Simulation summary

Task: estimate the N12 result for tetragonal Pb$_{10}$Mg$_{2}$Te$_{3}$Se$_{6}$S$_{3}$ (I4/mmm, no. 139) (remark: doubtful: the gap is so narrow that the bands may be inverted).
Answer: directional harmonic mean hole mass ⟨1/m$_{h}$*⟩⁻¹ 0.128 m_0

Task: estimate the DFT-PBEsol result for rhombohedral ScIn$_{3}$GaN$_{5}$ (R3m, no. 160).
Answer: θ$_{D}$ from elastic constants 407.6 K

Task: estimate the PET-OMat-S (machine-learned potential) result for rhombohedral Sn$_{2}$Si$_{4}$CGe$_{5}$ (R3, no. 146).
Answer: formation energy from the elements 0.23 eV/atom

Task: estimate the DFT-r2SCAN result for a cobalt-on-nickel substitution (site 1 of 5) in tetragonal MoMnNi$_{14}$ (P4/mmm, no. 123) (1/28 substitution).
Answer: unit cell dimension a 4.986 Å, length of lattice vector c 7.072 Å, mean dopant–neighbour distance over the 12 closest atoms 2.472 Å and relative variation of the volume per atom 0.075 %

Q: What does DFT-r2SCAN give for trigonal Ga$_{3}$B$_{15}$P$_{17}$O (P31m, no. 157)?
A: The electronic DOS in a window of about ±0.4 eV centered on the Fermi energy is 0.061 states/eV per atom.

Task: estimate the DFT-PBEsol result for tetragonal Fe$_{4}$CoNi$_{15}$ (P4/mmm, no. 123).
Answer: bulk modulus K 225 GPa

Q: What does DFT-HSE06 give for a calcium-on-strontium substitution (site 2 of 2) in rhombohedral BaSr$_{2}$Cu (R3m, no. 160) (1/14 substitution)?
A: The energy of substitution is 0.06 eV.

Q: What does DFT-HSE06 give for the (100) surface of alpha-TiCu$_{4}$ (5.8 Å thin film)?
A: The electronic DOS in a window of about ±0.2 eV centered on the Fermi energy is 0.632 states/eV per atom.

Task: estimate the r²SCAN+rVV10 result for Si substituting for Pb in rock-salt PbSe (Fm-3m) (12.5% Si).
Answer: unit cell dimension a 6.116 Å, mean dopant–neighbour distance over the 6 closest atoms 2.972 Å and relative variation of the volume per atom -1.538 %

Task: estimate the DFT-PBEsol result for the (100) surface of orthorhombic TaPd$_{3}$ (Pmmn, no. 59) (4.5 Å thin film).
Answer: electronic DOS in a window of about ±0.2 eV centered on the Fermi energy 0.758 states/eV per atom

Q: What does DFT-r2SCAN give for the (11$\bar{2}$0) surface of rhombohedral AgF$_{2}$H (R$\bar{3}$m, no. 166) (7.4 Å thin film)?
A: The film thickness (nucleus to nucleus) is 5.544 Å and the shortest interatomic distance is 1.137 Å.

Task: estimate the DFT-r2SCAN result for Au substituting for Al in MnAl (P4/mmm) (1 in 16) (remark: doubtful: it includes the strain energy of another functional's geometry).
Answer: energy of substitution 0.51 eV

Q: What does DFT-PBEsol give for Fe substituting for Mo in V7Mo (R-3m) (1 in 4)?
A: The energy of substitution is -0.42 eV.

Task: estimate the rMS-RPBEl result for an antimony-on-selenium substitution (next to 1 Ta and 2 W) in a sheet of TaWS$_{2}$Se$_{2}$ (1/12 substitution).
Answer: electronic DOS in a window of about ±0.4 eV centered on the Fermi energy 0.419 states/eV per atom

Task: estimate the MS1 result for monoclinic In$_{2}$Sb$_{4}$TeSe$_{7}$ (Pm, no. 6).
Answer: electronic DOS in a window of about ±0.4 eV centered on the Fermi energy 0.369 states/eV per atom

Q: What does DFT-HSE06 give for a neutral molybdenum vacancy defect in cubic Mo$_{6}$PtGa (Pm$\bar{3}$, no. 200) (32-site supercell)?
A: The electronic DOS in a window of about ±0.4 eV centered on the Fermi energy is 0.545 states/eV per atom.